We ran GW (G0W0 from PBE) on 2H-CuGaO2 (space group P63/mmc) and found that its computed energy band gap is 2.3 eV. Measurements on CuGaO2 (phase not stated) find an optical gap of 3.6 eV (direct absorption edge, at F and L points).
We ran PBE0@PBE on ordered Sn0.125Si0.875 (space group P-43m) and found that its computed energy band gap is 1.3 eV.
We ran DFT-LDA on Mn2FeSb (space group F-43m) (remark: doubtful) and found that its computed energy band gap is 0.0 eV.
When theta-aluminum(III) oxide is calculated with DFT (PBEsol), the computed energy band gap is 4.5 eV. As measured, it has a band gap of 7.4 eV (θ).